DFT results

We ran rev-vdW-DF2//r2SCAN+rVV10 on the etch step *ZrF4 + HF(g) → *ZrF4-F + H (on 1 O) (HF splitting its H-F bond) on fluorinated monoclinic ZrO2(-111), with 18.0 F per nm² (at a site with one Zr that starts bonded to O at 1.97, O at 1.99, O at 2.24, F at 2.02, F at 2.07, F at 2.16 and F at 2.36 Å, 1.33 nm² cell) (remark: not checked against measurements; an adsorbed atom ends beneath the surface; other bonds change too; the surface is metastable, as it has a lower form) and found that its energy of the same dissociation from the separated reactants to its lowest product found, which may be bonded otherwise than in the equation is 0.15 eV.